With DFT (r2SCAN), we obtain for tetragonal TiHfPb2O6 (space group #107) a lowest ω_opt(Γ) (< 0 if imaginary) of -27.31 cm⁻¹, a ⟨ε∞⟩ of 6.051, a polarization-averaged long-wavelength refractive index of 2.460 and a Δn (ne − no) of -0.051.
With DFT (LDA), we obtain for MgCuSbBr (space group P4/mmm) a lowest ω_opt(Γ) (< 0 if imaginary) of -53.61 cm⁻¹.
With MACE-MPA-0 (machine-learned potential), we obtain for orthorhombic Co2MoNbSi2 (space group #31) a lowest ω_opt(Γ) (< 0 if imaginary) of 127.5 cm⁻¹.
With MACE-MPA-0 (machine-learned potential), we obtain for trigonal TaSiCSn (space group #156) a lowest ω_opt(Γ) (< 0 if imaginary) of -35.92 cm⁻¹.
With PBE+D3(BJ), we obtain for hexagonal MoWS4 (space group #187) (biaxially strained by +1% in the (0001) plane) a lowest ω_opt(Γ) (< 0 if imaginary) of 32.25 cm⁻¹.
With DFT (PBE), we obtain for a 2D sheet of GeS2 (biaxial strain ε∥ = +0.8%) a lowest ω_opt(Γ) (< 0 if imaginary) of 123.8 cm⁻¹.
With DFT (PBEsol), we obtain for SiGe (space group R3m) (+1.6% biaxial strain in the (0001) plane) a lowest ω_opt(Γ) (< 0 if imaginary) of 86.43 cm⁻¹.
With SevenNet-0 (machine-learned potential), we obtain for skutterudite IrSb3 a lowest ω_opt(Γ) (< 0 if imaginary) of 51.33 cm⁻¹.
With PBE+D3(BJ), we obtain for tetragonal HgZnI4 (space group #115) (biaxially strained by -1.2% in the (001) plane) a lowest ω_opt(Γ) (< 0 if imaginary) of 12.71 cm⁻¹.
Calculations on rhombohedral Al2AsSb (space group #160) (under uniaxial strain of +2% in the [11-20] direction, other dimensions fixed) with PET-MAD-S 1.6 (machine-learned potential) yield a lowest ω_opt(Γ) (< 0 if imaginary) of 63.16 cm⁻¹.
With rev-vdW-DF2, we obtain for 2H-WSe2 (space group #194) (under an applied pressure of 2 GPa) a lowest ω_opt(Γ) (< 0 if imaginary) of 28.43 cm⁻¹.
Calculations on orthorhombic Na7InO4 (space group #65) with MACE-MPA-0 (machine-learned potential) yield a lowest ω_opt(Γ) (< 0 if imaginary) of 60.43 cm⁻¹.
With MACE-MPA-0 (machine-learned potential), we obtain for a 2D sheet of CdCaCl4 (constrained to the CaZnCl4 lattice) a lowest ω_opt(Γ) (< 0 if imaginary) of 53.21 cm⁻¹.
Calculations on tetragonal Zn3Mg2O5 (space group #119) with rigid-ion Morse (force field) yield a lowest ω_opt(Γ) (< 0 if imaginary) of 98.52 cm⁻¹.
With DFT (PBEsol), we obtain for hexagonal close-packed Pd a lowest ω_opt(Γ) (< 0 if imaginary) of 72.66 cm⁻¹.
With DFT (PBE), we obtain for cuprite Cu2O (+1.5% uniaxial strain parallel to [110]) a lowest ω_opt(Γ) (< 0 if imaginary) of 58.97 cm⁻¹.
With DFT (r2SCAN), we obtain for hexagonal TiB2 a lowest ω_opt(Γ) (< 0 if imaginary) of 518.9 cm⁻¹.
With PET-OMat-S (machine-learned potential), we obtain for InGaPAs (space group P-4m2) (-3.6% biaxial strain in the (110) plane) a lowest ω_opt(Γ) (< 0 if imaginary) of 54.06 cm⁻¹.
Calculations on monoclinic Mo2WTa (space group #10) with PET-OMAD-S (machine-learned potential) yield a lowest ω_opt(Γ) (< 0 if imaginary) of 135.1 cm⁻¹.
With CHGNet 0.3.0 (machine-learned potential), we obtain for a 2D sheet of GeS (biaxial strain ε∥ = +1%) a lowest ω_opt(Γ) (< 0 if imaginary) of 39.19 cm⁻¹.
With PET-OMat-S (machine-learned potential), we obtain for tetragonal RuTiPb2O6 (space group #123) a lowest ω_opt(Γ) (< 0 if imaginary) of -101.7 cm⁻¹.
With DFT (PBE), we obtain for hexagonal Pd2SeTe (space group #187) a lowest ω_opt(Γ) (< 0 if imaginary) of 75.42 cm⁻¹.
With DFT (LDA), we obtain for AlGaO3 (space group R3c) (+3.6% biaxial strain in the (0001) plane) a lowest ω_opt(Γ) (< 0 if imaginary) of 185.3 cm⁻¹, a ⟨ε∞⟩ of 3.890, a polarization-averaged long-wavelength refractive index of 1.972 and a Δn (ne − no) of -0.065.
With SevenNet-0 (machine-learned potential), we obtain for tetragonal Zr2Ag (space group #139) a lowest ω_opt(Γ) (< 0 if imaginary) of 92.69 cm⁻¹.
With r²SCAN+D4, we obtain for rhombohedral LuGaO3 (space group #148) a lowest ω_opt(Γ) (< 0 if imaginary) of 124.5 cm⁻¹.
With MACE-MPA-0 (machine-learned potential), we obtain for rhombohedral Al2GaInSe6 (space group #146) a lowest ω_opt(Γ) (< 0 if imaginary) of 38.11 cm⁻¹.
With SevenNet-l3i5 (machine-learned potential), we obtain for tetragonal LaSbAl2O6 (space group #121) a lowest ω_opt(Γ) (< 0 if imaginary) of -178.5 cm⁻¹.
Calculations on a 2D sheet of Sn2GeSe6 with DFT (LDA) yield a lowest ω_opt(Γ) (< 0 if imaginary) of 51.70 cm⁻¹.
Calculations on tetragonal Al6WTi (space group #123) (biaxially strained by -0.8% in the (001) plane) with DFT (PBE) yield a lowest ω_opt(Γ) (< 0 if imaginary) of 129.9 cm⁻¹.
Calculations on tetragonal NiTiSi2 (space group #123) (+3% biaxial (001) strain at constant perpendicular cell length) with PET-OMat-S (machine-learned potential) yield a lowest ω_opt(Γ) (< 0 if imaginary) of 40.83 cm⁻¹.
With DFT (r2SCAN), we obtain for In4PAs3 (space group P-43m) a lowest ω_opt(Γ) (< 0 if imaginary) of 55.73 cm⁻¹.
With DFT (PBEsol), we obtain for orthorhombic GaIn3PSb2As (space group #25) (-2% uniaxial strain parallel to [001]) a lowest ω_opt(Γ) (< 0 if imaginary) of 38.82 cm⁻¹.